Calculated properties

At the r2SCAN meta-GGA level, Cr2W2O9 [R-3c] shows a volumetric mass density of 7.48 g/cm^3, an energy relative to competing phases of 36 meV atom⁻¹ and a cohesive energy of 6.06 eV atom⁻¹.
At the r2SCAN meta-GGA level, Au3AlO4 [Cccm] shows an incompressibility of 95 GPa.
According to r2SCAN+rVV10, MgWMo2Se6 [P-1] has a volumetric mass density of 7.14 g/cm^3, an energy relative to competing phases of 85 meV atom⁻¹ and a cohesive energy of 4.60 eV atom⁻¹.
According to r2SCAN meta-GGA, La3Ni26 [P-3m1] has an E_f of -0.10 eV atom⁻¹.
At the r2SCAN+rVV10 level, CuZn2GaTe4 [I-42m] shows a volumetric mass density of 5.85 g/cm^3, an energy relative to competing phases of 5 meV atom⁻¹ and a cohesive energy of 2.99 eV atom⁻¹.
At the r2SCAN meta-GGA level, LuFe3CoB [P6/mmm] shows a total magnetic moment per atom of 0.00 μ_B/atom.
According to r2SCAN+rVV10, HfS2 [P63mc] has a total magnetic moment per atom of 0.00 μ_B/atom.
At the r2SCAN+rVV10, harmonic level, P2O5 [C2] shows a lowest Γ-point optical phonon frequency (r2SCAN, negative if imaginary) of 157 cm⁻¹, a highest Γ-point phonon frequency without LO-TO splitting (r2SCAN) of 1399 cm⁻¹, a softest cell-doubling zone-boundary phonon in r2SCAN (imaginary frequencies given as negative) of 47 cm⁻¹, a frequency of the leading phonon instability in r²SCAN (negative, 0 if no mode is unstable) of 0 cm⁻¹, a highest phonon frequency calculated with r2SCAN of 1439 cm⁻¹ and an average phonon frequency (r2SCAN) of 568 cm⁻¹.